Simulation summary

## polar Pca2_1 HfO2(001) slab between the (0001) faces of two hafnium electrodes shorted together, 8 cation planes thick, hcp Hf strained to fit the film, abrupt single-domain model, polarization counted from cubic fluorite, planes counted from the interface that the polarization points away from
r2SCAN+rVV10 results
remark: not checked against measurements; the electrode is strained by up to 5.6%
Fermi-level density of states of cation layer 1: 0.094 per eV per cation
Fermi-level density of states of cation layer 2: 0.0034 per eV per cation
Fermi-level density of states of cation layer 3: 0.00038 per eV per cation
Fermi-level density of states of cation layer 4: 4.2e-05 per eV per cation
Fermi-level density of states of cation layer 5: 0.00012 per eV per cation
Fermi-level density of states of cation layer 6: 0.0017 per eV per cation

## amorphous HfO2 with 6.7 OH per nm², C atom (in C3H9Si; bonded to 3 H and Si; one of 3 alike) of the adsorbed product of the step O-H* + SiMe3(NMe2) → O-SiMe3* + HNMe2, coverage 0.84 per nm²
PBEsol ΔSCF on r2SCAN+rVV10 geometries results
remark: not checked against measurements; one small patch, and a learned potential made the glass; the product may have lower forms
shift in carbon 1s binding energy from its value for C bonded to 3 H and one Si in N,N-dimethyltrimethylsilylamine vapour: -1.25 eV

## clean Mo(110), N atom (bonded to C and N, and to 2 Mo of the surface) of intact adsorbed benzotriazole, surface coverage 0.89 nm⁻²
RPBE ΔSCF on r2SCAN+rVV10 geometries results
remark: its lab check passed, but had no case like this
nitrogen 1s electron binding energy below the Fermi level after calibration against a single experimental peak: 399.42 eV

## cubic ScAl (#221), Al(i), Al-Al dumbbell on the Al site, approximately along ⟨-111⟩
RPBE + dilute-defect thermodynamics with r2SCAN vibrations results
remark: not checked against measurements
log10 of the equilibrium defect concentration per lattice site at 400 °C in the stoichiometric crystal: -19.4
log10 of the equilibrium defect concentration per lattice site at 400 °C with 0.2 at.% excess Al: -17.9
log10 of the equilibrium defect concentration per lattice site at 400 °C with 0.2 at.% excess Sc: -20.6

## BCl3 + AlH3 → BHCl2 + AlH2Cl (gas-phase ligand exchange)
ωB97M-V//ωB97X-D3(BJ) results
Eckart tunnelling factor κ at 100 °C for the highest TS: 1
Eckart tunnelling factor κ at 200 °C for the highest TS: 1
Eckart tunnelling factor κ at 300 °C for the highest TS: 1
Eckart tunnelling factor κ at 400 °C for the highest TS: 1

## Ru(CH3CH)* on Ru(10-15)
rev-vdW-DF2 results
shortest adsorbate-surface Ru-Ru bond length: 2.47 Å
closest C(ads)–Ru(surf) contact: 2.11 Å
closest H(ads)–Ru(surf) contact: 1.86 Å
Ru–C bond length in the adsorbate: 2.05 Å
longest C-H bond length in the adsorbate: 1.20 Å
r(C–C) within the adsorbate: 1.52 Å

## cubic InP (#216), La(In), charge state 0, 1×10²⁰ defects per cm³
HSE06 (partly with r2SCAN force constants) + T-matrix and Boltzmann transport results
remark: the same calculation in r2SCAN missed its lab check; from a small supercell, whose images affect the defect strongly
average defect scattering rate of 0.5 THz phonons from mass contrast alone: 0.0021 ns⁻¹
average defect scattering rate of 1 THz phonons from mass contrast alone: 0.051 ns⁻¹
average defect scattering rate of 1.5 THz phonons from mass contrast alone: 0.66 ns⁻¹
average defect scattering rate of 2 THz phonons from mass contrast alone: 4.8 ns⁻¹
average defect scattering rate of 3 THz phonons from mass contrast alone: 3.4 ns⁻¹

## a-SiO2 terminated by OH at an areal density of 4.1 nm⁻², band of the bend of OH bonded to Si (mixed with the Si-O stretch of OH bonded to Si; motion of the slab's own bonds; the 4th highest in wavenumber of 4 such; 3 modes per cell), supercell cross-section 1.5 nm²
HSE06-D3(BJ) results
remark: not checked against measurements; one small patch, and a learned potential made the glass; less sure, as it couples to atoms that were held
IR intensity per cell with the field normal to the surface: 120 km/mol

## am-Ga2O3, O atom (bonded to 3 Ga at 1.80 to 1.89 Å), quenched structure 2, no defects
LAK on r2SCAN geometries results
remark: such values missed their lab check; a learned potential made the glass
nuclear quadrupole coupling constant C_Q of ¹⁷O: 3.93 MHz

## gas-phase oxidative addition WCp2 + CH4 → WH(CH3)Cp2
PW6B95-D3(BJ)//ωB97X-D3(BJ) results
remark: the same calculation in ωB97M-V missed its lab check on transition metals' reaction enthalpies; strong spin-orbit coupling is left out
ΔH of reaction at 298 K: -78.8 kJ mol⁻¹

## a-In-Zn-O (cation ratio In:Zn = 1:1), Zn atom (bonded to 4 O; 2.62 Å from the defect) (the higher in coupling of 2 such) at interstitial H (charge +1; as a hydroxyl; nearest metals Zn at 2.5 Å, Zn at 2.6 Å, Zn at 2.6 Å, Zn at 2.7 Å and Zn at 2.7 Å)
HSE06 on r2SCAN geometries results
remark: such values missed their lab check; a learned potential made the glass; the structure isn't a minimum in HSE06; includes a lasting rearrangement of the glass
C_Q(⁶⁷Zn): 23.5 MHz

## interfacial P in the Mo(110)/Al2O3(0001) coincidence interface (alpha polymorph of Al2O3, Al-terminated), most stable interstitial site, solute density one per 0.77 nm², cells matched 11:4 at the surfaces, in-plane twist 7.1°, Al2O3 strains 2.4% and -3.9%
r²SCAN results
remark: not checked against measurements; an idealized interface, with no sites tried inside the Al2O3; the cell's two interfaces act on each other across the thin layer
energy of the segregated solute minus that of the solute on a substitutional site in bulk Mo: -1.42 eV

## a-InGaZnO (In:Ga:Zn = 1:1:4), O atom (bonded to 2 In, 1 Ga and 1 Zn at 1.83 to 2.55 Å), quenched structure 3, no defects
r²SCAN results
remark: such values missed their lab check; a learned potential made the glass
nuclear quadrupole coupling constant C_Q of ¹⁷O: 3.20 MHz
EFG asymmetry parameter η: 0.54

## α-TeO2 (P41212), Nb on Te's site
r2SCAN with HSE06 band edges results
remark: this method missed its lab check on levels
zero-phonon line (ZPL) for hole capture at q = -1: 2.49 eV
Franck–Condon relaxation energy on hole trapping by the -1 charge state: 0.83 eV
mean phonon energy of the q → q + 1 hole-capture transition with q = -1: 47 meV
lower bound on the Huang–Rhys factor S for hole capture in charge state -1: 17.8
classical nonradiative hole-trapping barrier (defect charge -1 before capture): 0.84 eV
300 K emission peak width (FWHM) for capture of a VBM hole by the -1 charge state: 0.55 eV

## Al-site Cu at the coincidence interface of NiAl(110) on O-terminated α-quartz SiO2(0001), 1 solute per 1.74 nm², 15:8 surface unit cell match, twist angle 30°, SiO2 strain 2.9% and 0.8%
r²SCAN results
remark: not checked against measurements; an idealized interface, with no sites tried inside the SiO2; the partner has distorted; the conductor would break within itself first; the fracture surfaces are metastable; the bare oxygen-rich face may have a lower form
ΔE_FS of a substitutional solute, bulk NiAl site to NiAl fracture surface (negative if bound): -0.87 eV

## Si(OEt)4 adsorbed on Si(100)-(2×1), with one F on each dimer atom, associative (non-dissociative) adsorption at 0.85 nm⁻²
HSE06-D3//r2SCAN+rVV10 results
remark: not checked against measurements; at best metastable, as a reacted form is lower in r2SCAN+rVV10
E_ads (negative for stable adsorption): -0.50 eV

## the gas-phase dissociative electron attachment e⁻ + AlCl(OSiMe3) → AlCl + OSiMe3⁻
ωB97M-V//ωB97X-D3(BJ) results
remark: not checked against measurements
thermodynamic threshold (T = 0 K): 0.58 eV

## a-MoO3 with 4.1 OH/nm² (Mo native oxide model), reaction MoO2Cl2 → MoO2Cl* + Cl*, 1.46 nm² surface unit cell, gas-phase pressure of 10 Pa
transition-state theory on ωB97M-V//r2SCAN+rVV10 results
remark: r2SCAN+rVV10 missed its lab check on sticking probabilities; a lower path may exist; from a constrained structure, not a true saddle; one patch of a glass that a learned potential made; with estimated vibrations
base-10 logarithm of the unimolecular rate constant from the adsorbed state in s⁻¹ at 250 °C: 9.3

## isolated Sb atom on defective free-standing ML 1T-TiS2 (one V_S, upper S sublayer), as adsorbed, incident from above
r2SCAN+rVV10 results
atoms-in-molecules (AIM) charge on Sb: 0.56 e
Hirshfeld magnetic moment of Sb: 0.02 μ_B
net spin moment: 2.98 μ_B
shortest Sb-S distance: 2.52 Å
shortest Sb-Ti distance: 2.80 Å

## SiGe:Tl (F-43m, [Tl] = 1.5×10²¹ cm⁻³, 6.25% of the Ge sublattice), ordered alloy, periodically repeated neutral dopants, lattice constants fixed at the undoped r2SCAN values, no SOC
HSE06 on r2SCAN geometries results
remark: this method missed its lab check
calculated ΔE_g on doping (host-like band edges): -0.219 eV

## gaseous GaMe2(OH2), name: aquadimethylgallium
ωB97M-V without VV10//ωB97X-D3(BJ) results
remark: not checked against measurements
average static electronic dipole polarizability: 12.0 Å3

## gaseous LaCl2(OMe2), name: dichloro(dimethyl ether)lanthanum
ωB97M-V//ωB97X-D3(BJ) results
remark: not checked against measurements
adiabatic EA: 0.66 eV

## cubic W (#229), suspended (110)-oriented film, 0.22 nm in thickness,, 1 ML, T = 300 K, I ∥ [1-1-1]
PBEsol on rescaled r2SCAN geometries results
remark: not checked against measurements
ballistic conductance per unit width G/W: 9.39 G₀/nm
Sharvin conductance per unit area: 3.26 ×10¹⁵ S/m²
area-normalized ballistic conductance relative to bulk: 3.42
conductivity ratio σ/σ_bulk assuming equal, constant relaxation times: 2.79

## bare a-InGaZnO4, surface O atom (bonded to 2 Ga, and to Al of the adsorbate; 0.4 Å below the adsorbate-free surface's top heavy atom) beside intact adsorbed AlMe2Cl, surface coverage 0.86 nm⁻²
PBEsol ΔSCF on r2SCAN+rVV10 geometries results
remark: its lab check passed, but had no case like this; one small patch, and a learned potential made the glass; at best metastable, as a reacted form is lower
binding energy E_b of the oxygen 1s level with respect to the vacuum level of the surface without adsorbates (calibrated to one measured line): 537.33 eV
O 1s BE shift from the substrate signal: 1.25 eV